[PBE0-D3(BJ)//ωB97X-D3(BJ)] reaction SnH2F(g) + e⁻ → SnHF⁻(g) + H(g) (remark: not checked against measurements): thermochemical threshold energy at 0 K = 0.33 eV
[r²SCAN + dilute-defect thermodynamics] Ni2Al3 (P-3m1), Ni on Al's site, site of multiplicity 2 and symmetry 3m. (remark: not checked against measurements): effective (Arrhenius) formation energy at 300 °C (stoichiometric crystal) = 2.62 eV, effective (Arrhenius) formation energy at 300 °C (0.2 at.% excess Al) = 3.19 eV, effective (Arrhenius) formation energy at 300 °C (0.2 at.% excess Ni) = 1.68 eV
[DD-RSH-CAM] w-aluminium nitride, Al-site Sb (remark: a further charge may be stable): highest stable charge = 2 e
[r²SCAN+rVV10] unsupported 6-cation-layer HfO2 (001) slab cleaved from the tetragonal P42/nmc phase, indexed on a 3.6 × 3.6 × 5.2 Å cell, with 2 H2O taken up on each face per 25 Å² cell (remark: not checked against measurements; the film left that phase as it relaxed, and what it became depends on the search): excess energy per surface area (mean of both faces, relative to the crystal and free H2O at 0 K) = -0.365 J/m², energy relative to the bulk monoclinic (P21/c) phase and free H2O at 0 K = 31.4 meV per cation
[r2SCAN meta-GGA] P42/nmc-phase HfO2 with 6.25% Al cation substitution, charge-compensated by vacancies on 1.56% of O sites, plus uncompensated vacancies on another 3.12% of O sites, stress-free, one quasi-random Hf30Al2O61 cell (remark: not checked against measurements; the tetragonal cell is distorted, and is tetragonal only on average): mean optical permittivity = 4.90
[r²SCAN+rVV10] F-substituted GaN(0001) (5.7 OH replaced per nm², top Ga initially 75% OH-capped and 25% H2O-capped), 1.05 nm² cell (remark: the polar slab has an unscreened field; the starting surface has a lower form): mean Bader charge (added F bonded to 1 Ga) = -0.76 e, mean F-Ga bond length (added F bonded to 1 Ga) = 1.786 Å
[HSE06 (partly with r²SCAN force constants) + T-matrix and Boltzmann transport] beta-carborundum, Si-site Cu, neutral, 3 unpaired electrons, 1e20 defects/cm³ (remark: the same calculation in r2SCAN missed its lab check; leaves out scattering by the defect's spin or reorientation; may not be converged in the phonon mesh; from a small supercell, whose images affect the defect strongly): reduction of the lattice thermal conductivity at 300 K = 56 %, added thermal resistivity at 300 K = 2.3 m K/kW
[ωB97M-V/SMD//B3LYP-D4] intermediate in the aqueous cleavage of the Ga-As bond of Ga(OH)2(H2O)-AsH2 (a cluster model of GaAs) by acid hydrolysis with H3O⁺, 3 further explicit waters, etchant at 1 mol/L, hydrolysis; at this point: with the bond whole and no new group other than water on the metal: Ga-As Wiberg bond order (bond to the leaving group) = 0.73, intrinsic atomic orbital charge on the central Ga = 1.22 e, intrinsic atomic orbital charge on the leaving As = 0.43 e
[r2SCAN meta-GGA] amorphous Ga-Zn oxide (Ga:Zn = 1:5), O atom (bonded to 4 Zn; 3.81 Å from the defect) at an O vacancy (charge 0; the missing O was bonded to 4 Zn; nearest metals Zn at 1.5 Å, Zn at 1.6 Å, Zn at 2.3 Å, Zn at 2.4 Å and Zn at 3.6 Å) (remark: not checked against measurements; a learned potential made the glass; with the core hole its sign may differ): initial-state O 1s binding-energy shift (relative to its element's mean in the defect-free film) = 0.10 eV, initial-state O 1s binding-energy shift (relative to the same atom without the defect) = -0.37 eV
[r²SCAN+rVV10] anatase polymorph of TiO2 with 1 O-site vacancy and substitution of 2 Ti by Er per 8 formula units, lowest arrangement found, stress-free, space group P1 (remark: not checked against measurements; the anatase cell is probably only metastable; the anatase cell is partly reconstructed): mean bond length of Ti = 1.900 Å, shortest bond of Ti = 1.729 Å, effective coordination number of Ti = 4.9, largest displacement of Ti from its ideal site = 0.71 Å, mean bond length of Er = 2.236 Å, shortest bond of Er = 2.114 Å
[LAK] O vacancy in a stack of orthorhombic Hf0.5Zr0.5O2 between TiN(111) electrodes, 3.6 Å from the electrode's outer plane at interface 2, in the orthorhombic Hf0.5Zr0.5O2, at a site bonded to 2 Hf + 1 Zr, 6.3×10¹³ per cm² (remark: one site in one model; far spins add noise; not checked against measurements): formation energy at the electrode's Fermi level (against O2 molecules) = 6.22 eV, scavenging energy to move this site's O into the electrode (negative if favourable) (between the electrode's inner atoms) = 7.72 eV, scavenging energy to move this site's O into the electrode (negative if favourable) (in a vacancy of N that the electrode already has) = 1.46 eV, energy to move this site's O to the nearer interface (negative if favourable) = 0.43 eV
[r²SCAN with semicore states] amorphous In-Ga-Zn-O (In:Ga:Zn = 1:4:1), O atom (bonded to 1 In and 2 Ga at 1.87 to 2.24 Å), defect-free, quenched sample 2 (remark: such values missed their lab check; a learned potential made the glass): quadrupole coupling C_Q of ¹⁷O = 4.71 MHz
[r²SCAN+rVV10] perovskite CaTiO3 with 1 Al for Ti and 1 Nb for Ti in 8 formula units, lowest arrangement found, stress-free, space group P-1, pseudocubic axes a ≤ b ≤ c (remark: not checked against measurements): lattice constant a = 3.803 Å, lattice constant b = 3.807 Å, lattice constant c = 3.810 Å, volume per formula unit = 55.16 Å³, mean bond angle at the anions that join octahedra = 155.0 degrees, largest deviation of a cell angle from 90° = 0.7 degrees
[scalar-relativistic LDA] neutral Xe atom interacting with a neutral Au atom in vacuum, lowest electronic state found, relative to the separate atoms (remark: not checked against measurements): interaction energy (0.4 Å apart) = 8990.8 eV, interaction energy (0.45 Å apart) = 6288.2 eV, interaction energy (0.5 Å apart) = 4555.3 eV, interaction energy (0.6 Å apart) = 2549.1 eV, interaction energy (0.7 Å apart) = 1475.6 eV, interaction energy (0.8 Å apart) = 889.8 eV
[HSE06-D3//r²SCAN+rVV10] SiH3 adsorbed on hydroxylated monoclinic ZrO2(-111), with 4.5 bridging OH per nm², coverage 0.75 per nm², intact (remark: not checked against measurements; a bond of the surface opens): adsorption energy (negative if bound) = -1.81 eV
[r2SCAN meta-GGA] amorphous Ga-Zn-O with Ga:Zn = 1:1, H atom (neighbours Zn at 1.63 Å (which has 2 O), Zn at 1.64 Å (3 O); nearest O at 2.76 and 2.82 Å) at an O vacancy holding one H (charge 0; as H on metal; the missing O was bonded to 1 Ga and 3 Zn; nearest metals Zn at 1.7 Å, Zn at 2.0 Å, Ga at 2.2 Å, Zn at 2.7 Å and Ga at 3.3 Å) (remark: a learned potential made the glass; this form is never the stable one in HSE06): net s spin on the atom (in its PAW sphere) = 0.029 electrons
[rev-vdW-DF2] AlCl* on Al-terminated θ-CuAl2(001) (remark: this method missed its lab check): adsorption energy (negative if bound) = -1.69 eV, formation energy (against Al(s), HCl(g) and H2(g)) = -1.30 eV
[scalar-relativistic MP2] an isolated pair of neutral O and Cu atoms, lowest electronic state found, relative to the separate atoms (remark: not checked against measurements): interaction energy (0.4 Å apart) = 903.9 eV, interaction energy (0.45 Å apart) = 626.8 eV, interaction energy (0.5 Å apart) = 442.7 eV, interaction energy (0.6 Å apart) = 234.4 eV, interaction energy (0.7 Å apart) = 132.1 eV, interaction energy (0.8 Å apart) = 77.24 eV
[HSE06-D3(BJ)//r²SCAN+rVV10] NH2/NH-terminated amorphous Si3N4 (4.3 NH2/nm², 4.3 NH/nm²), reaction [C6H5S]* + MoO2Cl2 → Cl* + [C6H5S]MoO2Cl at a full inhibitor layer of benzenethiol (bound by PhSH + NH2* → C6H5S* + NH3; 3.4 per nm²), 1.16 nm² cell (remark: not checked against measurements; its edge-sharing tetrahedra may be unusually reactive; one patch of a glass that a learned potential made; the slab has a lower form): transition-state energy (relative to the separated reactants) = 0.88 eV, activation barrier (from the adsorbed state) = 1.69 eV, reaction energy (from the separated reactants to the adsorbed products) = -0.65 eV, reaction energy (from the separated reactants to the separated products) = 0.30 eV
[rev-vdW-DF2] substitutional Ge at a site 4.6 Å below the Ru(10-10) surface: height of Ge above the clean surface's top atoms = -4.61 Å, displacement of Ge from the lattice site = 0.01 Å, distance from Ge to the nearest Ru = 2.66 Å, Bader charge of Ge = 0.23 e, largest displacement of a host atom = 0.04 Å
[RPBE on rescaled r²SCAN geometries (VASP)] cubic aluminium (Al) (Fm-3m, no. 225), silicon on an aluminum site at a coherent twin boundary (CTB) on (111), relative to its site in the bulk (remark: not checked against measurements): site energy (0.0 Å from the fault's middle, in hexagonal stacking) = -0.033 eV, site energy (2.3 Å from the fault's middle, in cubic stacking) = -0.007 eV
[r²SCAN on r²SCAN+rVV10 geometries] bare Mo(110), Cl atom (bonded to Ta) of intact adsorbed TaCl5, coverage 0.89 per nm² (remark: at best metastable, as a reacted form is lower): Bader charge of Cl (ground state) = -0.60 e
[r²SCAN ΔSCF] cubic yttrium(III) oxide (Ia-3, no. 206), defect pair of O-site N and an O vacancy defect, charge +1, atom: O with 4 Y at 2.23 to 2.40 Å, 2.8 Å from the defect (remark: such values missed their lab check): core-level O 1s binding-energy shift (relative to the perfect crystal) = 0.53 eV, initial-state part of the O 1s shift (relative to the perfect crystal) = 0.60 eV, final-state (screening) part of the O 1s shift (relative to the perfect crystal) = -0.07 eV
[ωB97M-V//ωB97X-D3(BJ)] the gas-phase ion-pair formation e⁻ + HfCl4(SMe2) → HfCl3(SMe2)⁺ + Cl⁻ + e⁻ (remark: not checked against measurements): thermochemical threshold energy at 0 K = 7.31 eV